Computed values

compound  symmetry  system  functional  remark  result
an extra Rh atom in borosilicate glass with four B to 15 Si  -  charge +1, Fermi level at mid-gap, mean over cells' lowest sites  r2SCAN  not checked against measurements; the glass is a bond-switching model  solution energy (against bulk Rh) 3.85 eV; solution energy (against a free Rh atom) -1.56 eV
IrSi  Pnma  Bi substitutional on Ir, chemical potentials bounded by the elemental phases or spontaneous vacancy formation, competing compounds not considered  optB86b-vdW on r2SCAN geometries  not checked against measurements  solution energy (Ir-rich, Bi from bulk Bi) 3.82 eV; solution energy (Si-rich, Bi from bulk Bi) 2.53 eV
ZrN  Fm-3m  In on Zr's site  PBEsol on r2SCAN geometries  not checked against measurements  solution energy (against bulk In and bulk Zr) 5.34 eV
Rh-Al compound RhAl  #221  Ru(Al) center, chemical-potential range limited by precipitation of the pure elements or by vacancies forming spontaneously, without other compounds as competing phases  PBEsol on r2SCAN geometries  not checked against measurements  solution energy (Rh-rich, Ru from bulk Ru) 1.62 eV; solution energy (Al-rich, Ru from bulk Ru) 3.55 eV